According to r2SCAN+rVV10, C14H32MgN10O16 (P-1) has a theoretical least direct gap of 1.99 eV.
At the DFT-HSE06 level, Li$_{3}$CoMn$_{2}$O$_{6}$ (C2) shows a theoretical least direct gap of 2.73 eV.
At the GW (G0W0@r2SCAN) level, CoFeF$_{6}$ (P$\bar{1}$) shows a theoretical least direct gap of 2.81 eV, a theoretical band gap with spin-orbit coupling of 2.76 eV, a distance between the two spins' valence tops of 1.27 eV, a distance between the two spins' conduction bottoms of 1.34 eV, a quasiparticle weight at valence top of 0.62 and a quasiparticle weight at conduction bottom of 0.59.
At the DFT-HSE06 level, xenotime HoPO$_{4}$ (remark: 4f levels left out) shows a theoretical least direct gap of 8.06 eV.